Compound; Space group; System; Functional; Result; measured
Ta3Ge5Si; C2; Zr-for-Ta substitution (next to 7 Ge and 3 Si), 1 of 9 replaced; r2SCAN; "cell length a 4.966 Å; length of lattice vector b 8.582 Å; unit-cell parameter c 6.744 Å; ⟨d⟩ from the doped site to its 10 NNs 2.817 Å; lattice volume change on a per-atom basis 1.220 %"; -
hcp Ru; P63/mmc; Co substituting for Ru, 4.17% Co; PBE; "cell length a 2.711 Å; unit-cell parameter c 4.279 Å; ⟨d⟩ from the doped site to its 12 NNs 2.666 Å; lattice volume change on a per-atom basis -0.887 %"; -
SnGeSi; P3m1; -; r2SCAN; "cell length a 4.173 Å; unit-cell parameter c 10.24 Å"; -
B2 NiAl; Pm-3m; -; r2SCAN; cell length a 2.861 Å; a = 2.887 Å (298 K)
europium telluride; Fm-3m; -; PBEsol; "cell length a 6.373 Å; calculated density 7.174 g/cm^3; ⟨dNN⟩ 3.187 Å; min. internuclear distance 3.187 Å"; a = 6.6 Å (NaCl type, 298 K), density 6.48 g/cm³
Ca3ZnCu2O6; P2/m; N substituting for O (site 3 of 4), 8.33% N; PBE; "cell length a 5.075 Å; length of lattice vector b 3.884 Å; unit-cell parameter c 7.575 Å; ⟨d⟩ from the doped site to its 2 NNs 1.901 Å; lattice volume change on a per-atom basis 0.693 %"; -
CuGeAs; F-43m; -; LDA; cell length a 5.863 Å; -
LiMgVO4; Cmcm; Zn substituting for Li, 1 in 4; PBEsol; "cell length a 5.617 Å; length of lattice vector b 8.636 Å; unit-cell parameter c 6.231 Å; ⟨d⟩ from the doped site to its 4 NNs 1.982 Å; lattice volume change on a per-atom basis 0.922 %"; -
ordered Mg0.5Zn0.5Cl2; -; ultrathin sheet; PBEsol; "cell length a 3.570 Å; length of lattice vector b 6.179 Å; ⟨dNN⟩ 2.461 Å; distance between the outermost atomic planes 2.748 Å; average distance from Cl to its 3 nearest neighbors 2.473 Å"; -
alpha-germanium telluride; R3m; I-for-Te substitution, 1 of 16 replaced; PBEsol; "cell length a 4.151 Å; unit-cell parameter c 10.47 Å; ⟨d⟩ from the doped site to its 6 NNs 3.077 Å; lattice volume change on a per-atom basis 0.119 %"; -
NiPtGeSi; Pmn21; -; PBE; "cell length a 3.530 Å; length of lattice vector b 5.597 Å; unit-cell parameter c 5.924 Å; calculated density 10.06 g/cm^3; ⟨dNN⟩ 2.428 Å; min. internuclear distance 2.396 Å"; -
GaAlP2; P-4m2; -; PBEsol; "cell length a 3.860 Å; unit-cell parameter c 5.448 Å"; -